compound; case; method; remark; result
oxygen-assisted abstraction HCOOH* + O* → HCOO* + OH* on Mo(110) precovered with 10.7 O per nm²; 1.12 nm² surface supercell; harmonic transition-state theory on RPBE//rev-vdW-DF2; the layer has a lower arrangement that the search missed; log10(k_rev/s⁻¹) at 300 °C, per site at unit coverages 8.0
adlayer of Cp on Al-terminated γ-TiAl(110); 1.83 nm² surface supercell; rev-vdW-DF2; -; "Φ at 2.2 adsorbates per nm² 4.26 eV; average net Bader charge on each adsorbate at 2.2 nm^-2 -0.76 e; Φ at 2.7 adsorbates per nm² 4.31 eV; average net Bader charge on each adsorbate at 2.7 nm^-2 -0.74 e; Φ at 3.3 adsorbates per nm² 4.29 eV; average net Bader charge on each adsorbate at 3.3 nm^-2 -0.74 e"
silicon (100) surface in the 2×1 reconstruction with one fluorine atom at each end of every dimer; etch step (*Si)2(*SiF)SiF + H2O(g) + H2O(g) → (*Si)2(*SiF)Si(OH) + HF(g) + H2O(g) (H2O replacing F, with a second H2O as the proton's relay), 1.18 nm² supercell; rev-vdW-DF2//r2SCAN+rVV10; "r2SCAN+rVV10 missed its lab check on barriers; the saddle covers only part of the step"; "E(TS) − E(adsorbed reactants) 0.32 eV; TS energy relative to isolated reactants -0.74 eV; backward activation energy E_a,b (adsorbed products as reference) 0.11 eV; overall activation energy (maximum energy rise from any state to any later state, desorption included) 1.33 eV"
ZrO2-on-SiO2 dielectric stack on the (001) surface of silicon; "O atom (bonded to 2 Si at 1.61 to 1.62 Å with an angle of 146°; 2.5 Å into the amorphous SiO2 from the Si/SiO2 interface at the channel's upper face) in a stack"; HSE06 ΔSCF; "atoms' shifts narrowly missed their lab check; one small model of the interface"; shift in oxygen 1s binding energy from the average for atoms inside the amorphous SiO2 layer atop the channel 0.00 eV